First-principles data

Within r2SCAN + T-matrix and Boltzmann transport, Na at an interstitial site (Na<sub>i</sub>) in 3C-SiC (q = +1, defect density 1×10²⁰ cm⁻³, RTA at 300 K, without phonon-carrier scattering) (remark: this method missed its lab check on dopants that give free carriers; the defect's scattering is probably a little low; may not be converged in the phonon mesh) is found to have a phonon frequency at 50% cumulative lattice thermal conductivity of 3.0 THz and a phonon mean free path ℓ at which the normalised accumulated κ is 50% of 1100 nm.